First-principles data

| formula | space group | functional | shear elastic modulus [GPa] | modulus of elasticity in tension [GPa] |
|---|---|---|---|---|
| Sr3CoIrO6 | R-3c | r2SCAN | 45 | 121 |